Simulation summary

| crystal | symmetry | system | functional | remark | result |
|---|---|---|---|---|---|
| strontium titanium oxide | P4mm, No. 99 | Sc dopant on a Ti site (Sc$_{\mathrm{Ti}}$), with 25% scandium | DFT-LDA | doubtful | total spin magnetic moment of the cell 0.243 Bohr magnetons; maximum site-projected spin moment 0.022 Bohr magnetons |
| lithium hexafluoroniobate | R$\bar{3}$, No. 148 | neutral vacant Li site (Va$_{\mathrm{Li}}$), periodic cell with 32 atoms | GGA-PBEsol | - | total spin magnetic moment of the cell 1 Bohr magnetons; maximum site-projected spin moment 0.084 Bohr magnetons |
| Mn$_{2}$CrO$_{4}$ | C2/c, No. 15 | N dopant on an O site (N$_{\mathrm{O}}$) (next to 2 Cr and 2 Mn), substituted fraction x = 1/16 | r2SCAN meta-GGA | - | total spin magnetic moment of the cell 6.998 Bohr magnetons; maximum site-projected spin moment 4.372 Bohr magnetons |
| ordered Sn$_{0.2}$Si$_{0.8}$C | P3m1, No. 156 | N dopant on a C site (N$_{\mathrm{C}}$) (site 3 of 5), substituted fraction x = 1/15 | HSEsol | doubtful | total spin magnetic moment of the cell 0.500 Bohr magnetons; maximum site-projected spin moment 0.020 Bohr magnetons |
| copper chromium disulfide | R3m, No. 160 | neutral S self-interstitial (S$_{\mathrm{i}}$), periodic cell with 28 atoms | GGA-PBEsol | - | total spin magnetic moment of the cell 21 Bohr magnetons; maximum site-projected spin moment 2.798 Bohr magnetons |
| double perovskite Ba$_{2}$ScNbO$_{6}$ | - | Sr dopant on a Sc site (Sr$_{\mathrm{Sc}}$), substituted fraction x = 1/4 | vdW-DF | - | total spin magnetic moment of the cell 1 Bohr magnetons; maximum site-projected spin moment 0.159 Bohr magnetons |
| thallium bismuth selenide | R$\bar{3}$m, No. 166 | neutral Bi-on-Tl antisite (Bi$_{\mathrm{Tl}}$), +1.2% biaxial strain in the (0001) plane of the ordered structure, 28-atom supercell | GGA-PBEsol | doubtful | total spin magnetic moment of the cell 0.163 Bohr magnetons; maximum site-projected spin moment 0.022 Bohr magnetons |
| zinc(II) sulfide | Cm, No. 8 | neutral vacant Zn site (Va$_{\mathrm{Zn}}$) (site 1 of 5), periodic cell with 30 atoms | PBE+D3 | doubtful | total spin magnetic moment of the cell 0.142 Bohr magnetons; maximum site-projected spin moment 0.051 Bohr magnetons |
| RbVCl$_{3}$ | P6$_{3}$/mmc, No. 194 | S dopant on a Cl site (S$_{\mathrm{Cl}}$), with 8.33% sulfur | GGA-PBE | - | total spin magnetic moment of the cell 11 Bohr magnetons; maximum site-projected spin moment 2.510 Bohr magnetons |
| ordered Sc$_{0.6}$In$_{0.4}$N | R$\bar{3}$m, No. 166 | neutral vacant Sc site (Va$_{\mathrm{Sc}}$) (site 2 of 2), periodic cell with 30 atoms | DFT-LDA | doubtful: the moment doesn't fit the electron count, so bands are partly filled on this k-mesh | total spin magnetic moment of the cell 1.343 Bohr magnetons; maximum site-projected spin moment 0.313 Bohr magnetons |
| vacancy-ordered double perovskite cesium hexachlorostannate(IV) | - | neutral vacant Cl site (Va$_{\mathrm{Cl}}$), periodic cell with 36 atoms | AM05 | doubtful | total spin magnetic moment of the cell 1 Bohr magnetons |
| zinc silicate | I$\bar{4}$2d, No. 122 | neutral Zn-on-Si antisite (Zn$_{\mathrm{Si}}$), periodic cell with 28 atoms | GGA-PBE | - | total spin magnetic moment of the cell 2 Bohr magnetons; maximum site-projected spin moment 0.283 Bohr magnetons |
| GeC3O8 | C2 | N substituting for O (site 4 of 4), 6.25% N | mBJ | - | total spin magnetic moment of the cell 1 Bohr magnetons; maximum site-projected spin moment 0.671 Bohr magnetons |
| W$_{2}$MoCrN$_{4}$ | Cm, No. 8 | C dopant on a N site (C$_{\mathrm{N}}$) (next to 3 Cr and 3 W), substituted fraction x = 1/12 | GGA-PBEsol | doubtful | total spin magnetic moment of the cell 1.764 Bohr magnetons |
| indium sulphide | R$\bar{3}$c, No. 167 | Pb dopant on an In site (Pb$_{\mathrm{In}}$), substituted fraction x = 1/12 | DFT-LDA | doubtful | total spin magnetic moment of the cell 0.020 Bohr magnetons; maximum site-projected spin moment 0.003 Bohr magnetons |
| layered lithium cobaltate | - | neutral vacant Co site (Va$_{\mathrm{Co}}$), periodic cell with 28 atoms | GGA-PBEsol | - | total spin magnetic moment of the cell 3 Bohr magnetons; maximum site-projected spin moment 0.341 Bohr magnetons |
| β-silicon nitride | - | C dopant on a N site (C$_{\mathrm{N}}$) (site 1 of 2), substituted fraction x = 1/16 | mBJ | - | total spin magnetic moment of the cell 1 Bohr magnetons; maximum site-projected spin moment 0.412 Bohr magnetons |
| rutile TiO2 | P42/mnm | N substituting for O, 1 in 16 | PBEsol+U | - | total spin magnetic moment of the cell 0.999 Bohr magnetons; maximum site-projected spin moment 0.476 Bohr magnetons |
| boron nitride | P$\bar{6}$m2, No. 187 | neutral vacant B site (Va$_{\mathrm{B}}$) (site 1 of 2), periodic cell with 36 atoms | DFT-LDA | doubtful: the moment doesn't fit the electron count, so bands are partly filled on this k-mesh | total spin magnetic moment of the cell 0.672 Bohr magnetons; maximum site-projected spin moment 0.105 Bohr magnetons |
| NaGe$_{3}$P$_{3}$ | Pmc2$_{1}$, No. 26 | neutral vacant P site (Va$_{\mathrm{P}}$) (site 3 of 3), periodic cell with 28 atoms | GGA-PBE | - | total spin magnetic moment of the cell 1 Bohr magnetons |
| perovskite barium tin oxide | - | Tl dopant on a Ba site (Tl$_{\mathrm{Ba}}$), substituted fraction x = 1/8 | r2SCAN meta-GGA | - | total spin magnetic moment of the cell 1 Bohr magnetons; maximum site-projected spin moment 0.349 Bohr magnetons |
| Ga$_{4}$TeSe$_{2}$S | P3m1, No. 156 | neutral Ga-on-Te antisite (Ga$_{\mathrm{Te}}$), periodic cell with 32 atoms | r2SCAN+D3(BJ) | doubtful: the moment doesn't fit the electron count, so bands are partly filled on this k-mesh | total spin magnetic moment of the cell 0.778 Bohr magnetons; maximum site-projected spin moment 0.048 Bohr magnetons |
| MgMnMo$_{2}$N$_{4}$ | P$\bar{3}$m1, No. 164 | Cu dopant on a Mg site (Cu$_{\mathrm{Mg}}$), substituted fraction x = 1/4 | r2SCAN meta-GGA | doubtful | total spin magnetic moment of the cell 10.8 Bohr magnetons |
| HfZrSi$_{2}$O$_{8}$ | I$\bar{4}$m2, No. 119 | neutral vacant Si site (Va$_{\mathrm{Si}}$) (site 2 of 2), periodic cell with 36 atoms | r2SCAN meta-GGA | - | total spin magnetic moment of the cell 4 Bohr magnetons; maximum site-projected spin moment 0.831 Bohr magnetons |
| Na$_{2}$MgSe$_{2}$ | Ibam, No. 72 | P dopant on a Se site (P$_{\mathrm{Se}}$), substituted fraction x = 1/12 | DFT-LDA | - | total spin magnetic moment of the cell 1 Bohr magnetons; maximum site-projected spin moment 0.624 Bohr magnetons |
| Li$_{2}$TaNbO$_{6}$ | R3, No. 146 | neutral vacant Li site (Va$_{\mathrm{Li}}$) (site 1 of 2), periodic cell with 40 atoms | GGA-PBEsol | - | total spin magnetic moment of the cell 1 Bohr magnetons; maximum site-projected spin moment 0.087 Bohr magnetons |
| In3GaN3As | P3m1 | neutral Ga vacancy, 32-atom cell | r2SCAN meta-GGA | doubtful | total spin magnetic moment of the cell 0.093 Bohr magnetons; maximum site-projected spin moment 0.012 Bohr magnetons |
| In$_{4}$N$_{3}$P | P$\bar{4}$3m, No. 215 | neutral P self-interstitial (P$_{\mathrm{i}}$), periodic cell with 32 atoms | vdW-DF-cx | doubtful | total spin magnetic moment of the cell 0.002 Bohr magnetons; maximum site-projected spin moment 0.000 Bohr magnetons |
| MnAl2O4 spinel | Fd-3m | neutral Al vacancy, 28-atom cell | DFT-LDA | doubtful | total spin magnetic moment of the cell 0.001 Bohr magnetons; maximum site-projected spin moment 4.090 Bohr magnetons |
| silicon dioxide | P1, No. 1 | Ag dopant on a Si site (Ag$_{\mathrm{Si}}$) (site 4 of 4), substituted fraction x = 1/8 | GGA-PBE | - | total spin magnetic moment of the cell 1 Bohr magnetons; maximum site-projected spin moment 0.305 Bohr magnetons |
| KBe$_{2}$BO$_{3}$F$_{2}$ | R32, No. 155 | neutral vacant K site (Va$_{\mathrm{K}}$), periodic cell with 36 atoms | r2SCAN meta-GGA | - | total spin magnetic moment of the cell 1 Bohr magnetons; maximum site-projected spin moment 0.101 Bohr magnetons |
| γ-Ge3N4 | Fd-3m | C substituting for N, 12.5% C | PBEsol+D3(BJ) | doubtful: the moment doesn't fit the electron count, so bands are partly filled on this k-mesh | total spin magnetic moment of the cell 0.764 Bohr magnetons; maximum site-projected spin moment 0.138 Bohr magnetons |